Calculated properties

Formula, Space group, System, Theory, Result
Ba2H3Br, P-3m1, -, DFT-r2SCAN, crystal density 4.53 g/cc; signed distance to the hull of all other phases (positive above) -2 meV atom⁻¹; cohesive energy per atom 3.23 eV per atom
K2Zn2BiP, Pmm2, -, r²SCAN+rVV10, crystal density 4.39 g/cc; signed distance to the hull of all other phases (positive above) 47 meV atom⁻¹; cohesive energy per atom 2.31 eV per atom
Ti(SCN)2Cl2, P-1, -, r²SCAN+D4, εs 22.4
LiNO3, R-3c, -, DFT-r2SCAN, εs 6.8
Ge2C, P4_2/ncm, -, DFT-HSE06, theoretical direct band gap 1.92 eV
Ba3Ti3O6(BO3)2, P-62m, -, DFT-r2SCAN, optical dielectric constant calculated with r2SCAN 4.59
Zn2Pt3O8, C2/m, -, DFT-r2SCAN, E_f -0.82 eV per atom
GeTe (germanium(II) telluride), Pmn2_1, start: r²SCAN, G₀W₀@r²SCAN, minimum direct G0W0 band gap (r2SCAN starting point) 0.70 eV; G₀W₀/r²SCAN gap difference Eg(direct) − Eg(fundamental) 0.12 eV
RbLaO2, R-3m, -, DFT-r2SCAN, me* 0.70 m_0
Ir2S3 (diiridium trisulfide), Pbcn, -, G₀W₀@r²SCAN, minimum direct G0W0 band gap (r2SCAN starting point) 1.60 eV; G₀W₀/r²SCAN gap difference Eg(direct) − Eg(fundamental) 0.07 eV
CsKCl2F2, P4/mmm, -, DD-r²SCANH with spin-orbit coupling, "DD-r²SCANH direct–fundamental gap difference Eg,dir − Eg 0.03 eV"
KSeO2F (potassium fluoroselenite), P2_1/m, -, DFT-HSE06, E_f -1.56 eV per atom